DFT results

GaHgSe₂ in No. 121 by MACE-MPA-0 (machine-learned potential) -> lowest optical phonon at the zone centre (negative if imaginary) -41.46 cm⁻¹
Sb2AlP2As in P3m1 by PBEsol (remark: doubtful: it relaxed to a cell whose proportions differ from the given one's by over 8%) -> lowest optical phonon at the zone centre (negative if imaginary) -25.46 cm⁻¹
AuPt in No. 123, (110) in-plane biaxial strain of +0.5% by PBE -> lowest optical phonon at the zone centre (negative if imaginary) 85.23 cm⁻¹
cotunnite-type lead bromide in No. 62 by PBEsol -> lowest optical phonon at the zone centre (negative if imaginary) 16.24 cm⁻¹, mean electronic relative permittivity 6.301, long-wavelength refractive index (mean over directions) 2.510 [lab value: refractive index = 2.53 (white light)]
Ag₂LiAsO₄ in No. 121 by SevenNet-l3i5 (machine-learned potential) -> lowest optical phonon at the zone centre (negative if imaginary) 56.48 cm⁻¹
L12 AgPt₃, (110) in-plane biaxial strain of +1.5% by PBEsol -> lowest optical phonon at the zone centre (negative if imaginary) 117.6 cm⁻¹
L10 NiCu in P4/mmm by r2SCAN -> lowest optical phonon at the zone centre (negative if imaginary) 200.4 cm⁻¹
Cu₂NbTi in No. 99 by SevenNet-0 (machine-learned potential) -> lowest optical phonon at the zone centre (negative if imaginary) 135.1 cm⁻¹
antimony telluride, two-dimensional (2D) nanosheet by revPBE+D3(BJ) -> lowest optical phonon at the zone centre (negative if imaginary) 51.30 cm⁻¹
theta-tantalum nitride by PBE -> lowest optical phonon at the zone centre (negative if imaginary) 511.5 cm⁻¹
In₄NPAs₂ in No. 82 by GFN1-xTB (tight binding) -> lowest optical phonon at the zone centre (negative if imaginary) 26.10 cm⁻¹
AgNi in No. 166 by SevenNet-0 (machine-learned potential) -> lowest optical phonon at the zone centre (negative if imaginary) 94.73 cm⁻¹
ScInN2 in P3m1 by PBEsol -> lowest optical phonon at the zone centre (negative if imaginary) 121.3 cm⁻¹, mean electronic relative permittivity 6.928
CoNiCu2 in P3m1 by PET-OMat-S (machine-learned potential) -> lowest optical phonon at the zone centre (negative if imaginary) 44.45 cm⁻¹
Mn₃VO₈ in No. 47 by MACE-MPA-0 (machine-learned potential) -> lowest optical phonon at the zone centre (negative if imaginary) -53.15 cm⁻¹
AuScSe2 in P3m1 by PBE (remark: doubtful: it relaxed to a cell whose proportions differ from the given one's by over 8%) -> lowest optical phonon at the zone centre (negative if imaginary) 59.09 cm⁻¹